{"formula": "amorphous InGaZnO4 with 6.9 OH per nm²", "case": "C atom (in a molecule with no bond to the surface; bonded to 3 C and Ru; one of 2 alike) of intact adsorbed Ru(EtCp)2, coverage 0.86 per nm²", "xc": "r2SCAN on r2SCAN+rVV10 geometries", "remark": "one small patch, and a learned potential made the glass; the surface is metastable, as it has a lower form", "Bader charge on C in the ground state [e]": -0.10, "atoms-in-molecules (AIM) charge on C with the core vacancy present and its charge counted [e]": -1.20, "adsorbate Bader electron gain in the core-hole state (overstates charge transfer)": 0.08, "spread of the C 1s initial-state shifts across like atoms (highest minus lowest) [eV]": 0.15}
{"formula": "alpha-quartz silicon dioxide", "case": "Cuᵢ–C_Si complex, charge +1, atom: C with 4 O at 1.36 to 1.45 Å, part of the defect", "xc": "r2SCAN", "ground-state Bader charge of C [e]": 2.30}